Computed values

With r²SCAN + SOC, we obtain for In6O12Te [R-3, no. 148] an energy separation of the spin-split valence bands of 0.00 meV, a k-linear spin-splitting coefficient of the valence band of 0.00 eV Å, a SOC-induced conduction-band spin splitting of 0.00 meV and a coefficient α of the linear-in-k spin splitting in the conduction band of 0.00 eV Å. Calculations on adamite-type HO5PZn2 with r²SCAN shifted to the HSE06 gap yield a refractive index in the long-wavelength limit of 1.65, a high-frequency dielectric constant of 2.72, a RI at 589 nm of 1.66, a double refraction at long wavelengths of 0.014, a Δn(589 nm) of 0.015 and a Vd of 68. When HO5PZn2 (tarbuttite, P-1) is measured, the refractive index is 1.705 (at 589 nm, middle principal value). Calculations on intermetallic Mg16TaAl12 [I-43m, no. 217] with r2SCAN meta-GGA yield a volume of 19.2 Å^3/atom. Calculations on NaIrAs (sodium iridium arsenide) [P4/nmm, no. 129] with r2SCAN meta-GGA yield a volume of 19.1 Å^3/atom. With r²SCAN+rVV10, we obtain for C2H7N7 [Pnma, no. 62] a B0 of 15 GPa. With r²SCAN+U, we obtain for BiMoF6 (bismuth molybdenum fluoride) [R-3, no. 148] an effective mass of electrons in the (001) plane of 0.89 mₑ and an effective electron mass in the c direction of 0.81 mₑ. Calculations on As2CaSi [I-42d, no. 122] with r2SCAN meta-GGA yield a density of 3.75 g/cc. With r²SCAN+rVV10, we obtain for Ba2FeSe3 (barium iron selenide) [Pnma, no. 62] a theoretical band gap Eg of 0.77 eV. Calculations on HfFe4As2 (hafnium iron arsenide) [P42/mnm, no. 136] with r2SCAN meta-GGA yield a formation energy per atom of -0.28 eV atom⁻¹. Calculations on Zr3Ir [Cmcm] with r2SCAN meta-GGA yield a small-sphere absorption in water over the 400–700 nm range of 14 μm²/μm³ and a small-sphere absorption in water over the 700–1350 nm range of 4.0 μm²/μm³. Calculations on CaCuAl [P-62m] with r2SCAN meta-GGA yield a calcium 3d density of states at the Fermi energy per eV per calcium atom of 0.50, a copper 3d density of states at the Fermi energy per eV per copper atom of 0.081 and an aluminum 3p density of states at the Fermi energy per eV per aluminum atom of 0.50. Calculations on TlCaSbI6 [P312] with r²SCAN shifted to the HSE06 gap + SOC yield a theoretical absorption onset relative to the band gap of 0.35 eV, an E_onset (direct absorption, α = 10/μm) of 2.68 eV, a direct absorption coefficient at 589 nm of 0.00 per μm and a photovoltaic efficiency limit of a 0.5 μm film from direct optical transitions of 11.5 %.